Simulation summary

Calculations on an inhibitor layer of methanethiol (bound by MeSH + NH2* → CH3S* + NH3) on amorphous Si3N4 with 4.3×10¹⁴ cm⁻² NH2 and 4.3×10¹⁴ cm⁻² NH (A = 1.16 nm² per cell) with optB88-vdW//r2SCAN+rVV10 (remark: r2SCAN+rVV10 missed its lab check on layers' densities and losses; one patch of a glass that a learned potential made; the slab has a lower form; this layer may not form) yield a saturation coverage, until sites run out or further molecules gain over 0.5 eV less than the first of 3.4 molecules per nm².
Calculations on an inhibitor layer of chlorotrimethylsilane (bound by SiMe3Cl + H* → SiC3H9* + HCl) on amorphous Al2O3 with 7.2 OH per nm² (1.11 nm² cell) with r2SCAN+rVV10 (remark: this method missed its lab check on layers' densities and losses; one patch of a glass that a learned potential made; the slab has a lower form) yield a saturation coverage, until sites run out or further molecules gain over 0.5 eV less than the first of 2.7 molecules per nm².
Calculations on an inhibitor layer of butyltrihydroxysilane (bound by Si(nBu)(OH)3 + H* → SiC4H11O2* + H2O) on OH-terminated amorphous SiO2 (4.1 OH nm⁻²) (A = 1.45 nm² per cell) with optB88-vdW//r2SCAN+rVV10 (remark: r2SCAN+rVV10 missed its lab check on layers' densities and losses; one patch of a glass that a learned potential made; the slab has a lower form) yield a saturation coverage, until sites run out or further molecules gain over 0.5 eV less than the first of 2.8 molecules per nm².